- Br6CrRh (space group C2, #5): r2SCAN+U+rVV10 magnetic moment 0.38 μB/atom
- AgNiS4Sn (space group Imma, #74): DFT-r2SCAN (remark: metallic, and in good metals electrons carry most of the heat) bulk over shear modulus 3.68, longitudinal sound speed 4.67 km/s, transverse sound speed 2.09 km/s, mean sound speed 2.36 km/s, Debye temperature 259 K, minimum lattice thermal conductivity 0.67 W/(m K)
- C12H8O4 (space group P-1): r2SCAN+rVV10 mean Bader basin volume (C) 9.3 Å³, mean Bader basin volume (H) 5.0 Å³, mean Bader basin volume (O) 16.5 Å³
- AgCuO4P (space group Pbca, #61): r2SCAN+U electrons per atom (filled shells, Ag 4d) 9.9, band centre from the valence band top (filled shells, Ag 4d) -1.36 eV, electrons per atom (filled shells, Cu 3d) 9.2, band centre from the valence band top (filled shells, Cu 3d) -3.96 eV, electrons per atom (filled shells, P 3p) 1.1, band centre from the valence band top (filled shells, P 3p) -6.05 eV
- C11H8Fe2O8S3 (space group P-1, #2): r2SCAN+rVV10 mean Bader charge (Fe) 0.81 e, mean Bader charge (H) 0.08 e, mean Bader charge (C) 0.65 e, mean Bader charge (O) -1.19 e, mean Bader charge (S) 0.06 e
- Y6RhTe2 (space group Pnma): r2SCAN+rVV10 magnetisation 0.009 T, spin polarisation at Fermi level 9 %
- Au4CaScZn2 (space group R-3m, #166): DFT-r2SCAN calculated band gap 0.00 eV
- Pd3SbSr2 (space group R-3m, #166): DFT-r2SCAN shear modulus 27.3 GPa, Young's modulus 73.5 GPa, Poisson ratio 0.35, density 7.78 g/cm³, hydrostatic bulk modulus 78.9 GPa, universal anisotropy index 0.64